Simulation summary

According to HSE06 + spin-orbit coupling, conduction electrons in VZrO₄F (C2/m) has a Seebeck coefficient at 600 K and a carrier concentration of 1e+18 cm⁻³ of -649 μV/K, a Seebeck coefficient at 600 K and a carrier concentration of 1e+19 cm⁻³ of -451 μV/K, a Seebeck coefficient at 600 K and a carrier concentration of 1e+20 cm⁻³ of -257 μV/K and a Seebeck coefficient at 600 K and a carrier concentration of 1e+21 cm⁻³ of -89 μV/K. According to HSE06, the Cu 2p3/2 level in Cu₃BaO₄ (Cmmm) has a binding energy with respect to the top of the valence band of 929.83 eV.